Calculated properties

MnZrO3 (R3c), -3% biaxial strain in the (0001) plane by r²SCAN (remark: doubtful) → average electron effective mass 1.67 mₑ
ScBiTa2O4S4, sheet by PBEsol (remark: doubtful) → average electron effective mass 0.88 mₑ
K2Si2O5 (I41/a), -2% biaxial strain in the (110) plane by PBE+D3 → average electron effective mass 0.51 mₑ
diindium trioxide (P3121) by PBEsol (remark: doubtful: the gap is so narrow that the bands may be inverted) → average electron effective mass 0.13 mₑ; vs experimental value: In2O3 (Ia-3): electron mass = 0.3 m_e (density-of-states)
ordered AlSb0.25P0.25As0.5 (Pm) by PBE (remark: doubtful) → average electron effective mass 0.16 mₑ
GeSi5N8 (I-4), +1.5% uniaxial strain along [110], other dimensions held by LDA (remark: doubtful) → average electron effective mass 0.61 mₑ
ordered Ga0.5Al0.5P (Pmc21), shear strain of +1.12% between the [010] and [001] directions by PBE (remark: doubtful) → average electron effective mass 0.32 mₑ
Ga2B2N3As (Pmm2), at 3 GPa by LDA (remark: doubtful: the gap is so narrow that the bands may be inverted) → average electron effective mass 0.13 mₑ
ordered Ge0.25Si0.75 (P3m1), under an applied pressure of 1 GPa by TPSS → average electron effective mass 0.28 mₑ
Mg3Bi2S2Cl8 (C2/m) by PBE+D3 → average electron effective mass 0.95 mₑ
AlIn2P2As (I-4m2) by PBEsol → average electron effective mass 0.08 mₑ
ordered ZnS0.2Se0.6Te0.2 (Imm2) by LDA → average electron effective mass 0.08 mₑ
InGaS2 (P-6m2) by PBEsol+D3(BJ)-ATM → average electron effective mass 0.15 mₑ
Ba4GaTaO8 (C2/m), +1.2% uniaxial strain along [100] by PBE (remark: doubtful) → average electron effective mass 1.45 mₑ
CsPbFBr2 (P4/mmm), -0.75% uniaxial strain along [110] by rev-vdW-DF2 → average electron effective mass 0.26 mₑ
Sc3InN4 (C2/m), +1.5% uniaxial strain along [001], other dimensions held by PBE → average electron effective mass 0.41 mₑ
HgZn7Se4S4 (Pm), +2% biaxial strain in the (001) plane by PBEsol → average electron effective mass 0.11 mₑ
HfZr2O6 (P-3m1), under an applied pressure of 8 GPa by optB86b-vdW → average electron effective mass 0.86 mₑ
lutetium orthotantalate (P21) by PW91 → average electron effective mass 1.74 mₑ
HfPtS4 (P2/m), +3% uniaxial deformation along [100] by PBE+D3(BJ) (remark: doubtful: the k-points may have missed a band edge, or a crossing of bands) → average electron effective mass 0.43 mₑ
Zn6SSe3Te2 (P3m1), under an applied pressure of 3 GPa by optB88-vdW → average electron effective mass 0.10 mₑ
gallium monoselenide, sheet by PBEsol → average electron effective mass 0.15 mₑ
ordered Ga0.5Al0.5P0.5Sb0.5 (R3m) by PBEsol → average electron effective mass 0.29 mₑ
GeSi5C6 (P3m1) by SCAN → average electron effective mass 0.44 mₑ
AlBN2 (Amm2), at 3 GPa by GLLB-SC → average electron effective mass 0.49 mₑ
chalcopyrite zinc germanium diarsenide (I-42d) by PBE+D3(BJ) (remark: doubtful: the gap is so narrow that the bands may be inverted) → average electron effective mass 0.02 mₑ
GeZnSn2O6 (R3) by PBEsol → average electron effective mass 0.46 mₑ
YScIn2N4 (Pm) by LAK → average electron effective mass 0.31 mₑ
LiAlSi2N4 (I-4) by PBE+D2 → average electron effective mass 0.43 mₑ
ordered Sn0.5Si0.5C (P3m1), -2% uniaxial deformation along [0001] by PBEsol → average electron effective mass 0.39 mₑ
KLiBi2O6 (R32) by PBEsol (remark: doubtful: the gap is so narrow that the bands may be inverted) → average electron effective mass 1.06 mₑ
beta-tridymite silicon(IV) oxide (P63/mmc) by PBE → average electron effective mass 0.59 mₑ; vs experimental value: SiO2 (amorphous): electron mass = 0.5 m_e (film, tunnelling effective mass, thermally grown thin oxide, Fowler-Nordheim tunnelling)